DFT results

HfGeSi2O8 in C2 / MACE-MPA-0+D3(BJ) (machine-learned potential) / bulk modulus: 16 GPa
TaNbC2 in Pmma / PET-OMat-S (machine-learned potential) / bulk modulus: 228 GPa
antiperovskite Sc3TlC / GGA-PBE / bulk modulus: 98 GPa
willemite-II Si3N4 in I-43d / GGA-PBE / bulk modulus: 252 GPa [experiment: Si3N4 (β, P63/m): bulk modulus = 234 GPa (ceramic, hot-pressed, textured)]
cubic perovskite ScLaO3 in Pm-3m / r²SCAN / bulk modulus: 172 GPa
RuNiGeSi in P4mm / MACE-MPA-0 (machine-learned potential) / bulk modulus: 184 GPa
La4Se3S in Pm-3m / GGA-PBE / bulk modulus: 72 GPa
Ga7N4P3 in R3m / PET-OMAD-S (machine-learned potential) / bulk modulus: 116 GPa